rev-vdW-DF2 gives a single Ag_Si defect 4.4 Å beneath the Si-terminated t-MoSi2(112) surface an Ag height above the topmost atoms of the clean surface of -4.29 Å, a distance of Ag from the ideal lattice position of 0.09 Å, a r(Ag–nearest Si) of 2.59 Å, a r(Ag–nearest Mo) of 2.71 Å, a partial charge on Ag from Bader analysis of -0.41 e and a maximum host-atom displacement of 0.17 Å.
scalar-relativistic r²SCAN gives the B + C system (two neutral atoms in free space) (different orbitals for different spins, lowest state found) a total spin squared ⟨S²⟩ at an interatomic distance of 0.6 Å of 0.76, a total spin squared ⟨S²⟩ at an interatomic distance of 0.7 Å of 0.77, a total spin squared ⟨S²⟩ at an interatomic distance of 0.8 Å of 0.77, a total spin squared ⟨S²⟩ at an interatomic distance of 0.9 Å of 0.76, a total spin squared ⟨S²⟩ at an interatomic distance of 1 Å of 3.76 and a total spin squared ⟨S²⟩ at an interatomic distance of 1.1 Å of 3.76.
r²SCAN ΔSCF on r²SCAN+rVV10 geometries gives a Cl atom (bonded to Al; one of 5 alike) of intact adsorbed Al2Cl6 on hydroxylated α-cristobalite SiO2(101) (single silanols, 4.9 OH/nm²) (adsorbed at a surface density of 0.61 × 10¹⁴ per cm²) (remark: not checked against measurements; partly dissociated, with a bond stretched by over 18%; at best metastable, as a reacted form is lower) a Cl 2p3/2 BE shift (reference: Cl attached to Al in Al2Cl6 vapor) of -0.93 eV, a Cl 2p3/2 binding-energy shift excluding final-state relaxation, relative to Cl bound to Al in gaseous Al2Cl6 of -0.37 eV and a final-state component ΔE_final of the Cl 2p3/2 shift from Cl bonded to Al in Al2Cl6 gas of -0.56 eV.
DFT (r2SCAN) predicts that an O atom (bonded to 1 In and 3 Zn; 2.91 Å from the defect) at an O vacancy holding two H (charge +2; as one H on metal and a hydroxyl; the missing O was bonded to 1 In and 3 Zn; nearest metals Zn at 1.9 Å, Zn at 1.9 Å, In at 2.4 Å, Zn at 2.5 Å and Zn at 3.0 Å) in amorphous In-Zn oxide (In:Zn = 1:3) (remark: not checked against measurements; a learned potential made the glass; without the cell's charged background, about 0.2 eV higher per unit of positive charge; with the core hole its sign may differ) has an initial-state O 1s core-level binding energy shift relative to the O average in the defect-free film of 0.14 eV and a ΔEB(O 1s, initial state) with respect to the same site in the defect-free cell of -0.09 eV.